Calculated properties

Compound	Space group	lab value	Functional	E_form [eV/atom]
Ba4Sr5Mn8TiO27	R3m	-	r2SCAN	-2.66
Pd₄BeI	#139	-	r2SCAN	-0.25
Zn₂AsBr	#122	-	r²SCAN+rVV10	-0.49
GeSe	#63	GeSe (Pnma): formation enthalpy -50.3 kJ/mol (298.15 K)	r²SCAN+rVV10	-0.16